Simulation summary

Within LDA, tetragonal ScAlN2 in P4/mmm, tetragonal (+2.4% biaxial strain in the (001) plane, other dimensions held) is found to have a calculated Eg (direct) of 0.654 eV. Within r2SCAN, trigonal SrVZnF6 in P312, trigonal is found to have a minimum optical phonon frequency ω_min at the Γ point (imaginary modes negative) of 91.12 cm⁻¹. Within r2SCAN, trigonal CaYZn2Ge2 in P-3m1, trigonal (on the lattice of CaYCu2Ge2) (remark: doubtful: it relaxed to a cell whose proportions differ from the given one's by over 8%) is found to have an electronic DOS in a window of about ±0.2 eV centered on the Fermi energy of 0.327 states/eV per atom. Within LDA, HgZn4Te5 in I-4m2 (remark: doubtful: it includes the strain energy of another functional's geometry) is found to have a ΔEf of -0.30 eV/atom. tetragonal Sc2Rh4Cu2B in I4/mmm, tetragonal was studied in r²SCAN+SOC, where its volume per atom equals 13.6 Å³/atom. orthorhombic HfSn2GeO8 in Cmm2, orthorhombic was studied in r2SCAN, where its calculated energy gap equals 2.58 eV. tetragonal VW2NbSi8 in P4/mmm, tetragonal was studied in PBEsol, where its room-temperature resistivity equals 16.7 μΩ cm. Within PBEsol, trigonal AsTe2 in P-3m1, trigonal is found to have a volume per atom of 27.0 Å³/atom. Within PBEsol, VAl2 in Cmmm is found to have a room-temperature resistivity of 29.1 μΩ cm. monoclinic Sr2ZrTiO6 in C2/m, monoclinic was studied in SevenNet-0 (machine-learned potential), where its volume per atom equals 13.3 Å³/atom. hexagonal MgCoMn3O8 in P6_3mc, hexagonal was studied in HSE06 (remark: not the ground state; doubtful: it includes the strain energy of another functional's geometry), where its mixing enthalpy with respect to P63mc Mg2Mn3O8 and P63mc Co2Mn3O8 equals -68.39 meV per atom. tetragonal TaNb2IrNi2 in I4/mmm, tetragonal was studied in r2SCAN, where its theoretical density equals 12.71 g/cm³, its avg. NN distance rNN equals 2.714 Å, its a-axis lattice constant equals 3.959 Å, its unit cell dimension c equals 22.55 Å, its average distance d_avg from Nb to the 12 nearest atoms equals 2.748 Å and its average distance d_avg from Ta to the 12 nearest atoms equals 2.763 Å.